Computed values

strontium manganese nitride (SrMnN2) (space group P21, no. 4)
functional: r2SCAN
theoretical density: 5.04 g/cm3
signed distance to the hull of all other phases (positive above): 121 meV/atom
crystal binding energy relative to isolated atoms: 4.37 eV/atom
D(EF): 0.10 per eV per atom

cesium titanium aluminum arsenide (Cs2TiAl2As4) (space group P42/mcm, no. 132)
functional: r2SCAN+rVV10
theoretical density: 4.29 g/cm3
signed distance to the hull of all other phases (positive above): 12 meV/atom
crystal binding energy relative to isolated atoms: 3.69 eV/atom

lead oxide (Pb2O3) (space group R-3, no. 148)
functional: r2SCAN
theoretical density: 8.61 g/cm3
signed distance to the hull of all other phases (positive above): 29 meV/atom
crystal binding energy relative to isolated atoms: 3.91 eV/atom
experiment: Pb2O3 (monoclinic, P21/c): density = 9.95 g/cm³

gadolinium gallium germanide (Gd2Ga3Ge) (space group P-6m2, no. 187)
functional: r2SCAN
theoretical density: 7.85 g/cm3
crystal binding energy relative to isolated atoms: 4.14 eV/atom
D(EF): 0.31 per eV per atom

Lu2Sc2Co (space group Pbcm)
functional: PBEsol
theoretical density: 7.55 g/cm3
D(EF): 1.57 per eV per atom

lithium nickel oxide (LiNiO2) (space group C2/m, no. 12)
functional: r2SCAN+rVV10
theoretical density: 4.94 g/cm3
signed distance to the hull of all other phases (positive above): 19 meV/atom
crystal binding energy relative to isolated atoms: 4.64 eV/atom
D(EF): 0.14 per eV per atom
experiment: LiNiO2 (R-3m): density = 4.8 g/cm³

magnesium vanadium telluride (MgV2Te3) (space group Cmc21, no. 36)
functional: r2SCAN+rVV10
theoretical density: 5.92 g/cm3
signed distance to the hull of all other phases (positive above): 29 meV/atom
crystal binding energy relative to isolated atoms: 3.94 eV/atom

TiAlGe (space group Cmcm), no spin
functional: r2SCAN
theoretical density: 5.20 g/cm3
crystal binding energy relative to isolated atoms: 4.50 eV/atom
D(EF): 0.396 per eV per atom